First-principles data

[r2SCAN+rVV10] Ca5Bi6NiO12Cl6 in Amm2, no spin: formation energy = -2.11 eV/atom
[r²SCAN] Fe2Mg2O12Ru2Sn in C2/m: formation energy = -1.61 eV/atom
[r2SCAN+rVV10] FeIn2Se4 in I-4: formation energy = -0.57 eV/atom
[r2SCAN+U] In3NiO6 in R-3: formation energy = -1.66 eV/atom
[r2SCAN+rVV10] In2Ge2S3 in R3m: formation energy = -0.50 eV/atom
[r²SCAN] Al2BCo2Mn in P63/mmc: formation energy = -0.17 eV/atom
[r²SCAN] In4MnPd3Ti8 in P4/mmm: formation energy = -0.30 eV/atom
[r²SCAN] B2GaPt2 in P-1: formation energy = -0.19 eV/atom
[r²SCAN] Ta3Nb3Ir22 in R3: formation energy = -0.57 eV/atom
[PBEsol] Ni23P6 in Fm-3m: formation energy = -0.33 eV/atom
[r2SCAN+U] Fe2O6Ru in P42/mnm: formation energy = -1.37 eV/atom
[r²SCAN] NbO4Os in P21212: formation energy = -1.99 eV/atom
[r²SCAN] Nb2O3V in P4/mmm: formation energy = -2.20 eV/atom
[r²SCAN] BaCu3Ga5 in P21/c: formation energy = -0.29 eV/atom
[r²SCAN] BNO3Y2 in P3m1: formation energy = -2.96 eV/atom
[r2SCAN+rVV10] VBSeS3 in C2/m: formation energy = -0.66 eV/atom